Compound	Space group	System	Method	Result
WVNb	P3m1, No. 156	-	DFT (PBEsol)	density of states within about 0.2 eV of the Fermi energy 1.085 states/eV per atom; mean Fermi velocity ⟨v_F⟩ 3.838 10⁵ m/s; G_VRH 55.03 GPa; Young's modulus (Voigt–Reuss–Hill average) 152.8 GPa; C11 295.2 GPa; C12 193.3 GPa
ZrSi2	Cmcm, No. 63	-3% uniaxial deformation along [100]	DFT (PBEsol)	density of states within about 0.2 eV of the Fermi energy 0.211 states/eV per atom; E(ε) − E(0) 9.566 meV/atom; uniaxial stress (tension positive) -6.261 GPa
LaPdGa2Al4	P4/mmm	-	mBEEF	density of states within about 0.2 eV of the Fermi energy 0.234 states/eV per atom
CuTiZr2	P4/mmm, No. 123	-	DFT-LDA	density of states within about 0.2 eV of the Fermi energy 0.750 states/eV per atom; mean Fermi velocity ⟨v_F⟩ 3.172 10⁵ m/s; G_VRH 46.51 GPa; Young's modulus (Voigt–Reuss–Hill average) 124.2 GPa; C11 191.0 GPa; C12 71.96 GPa